First-principles data

crystal	symmetry	theory	ν (Hill average)	speed of sound (longitudinal, polycrystalline) [km/s]	transverse wave speed cT in a polycrystalline solid [km/s]	Debye temperature from elastic wave velocities [K]
TiPdSi	F-43m	r2SCAN	0.323	6.330	3.236	422.6
TaIr7	Fm-3m	PBEsol	0.246	5.500	3.190	433.7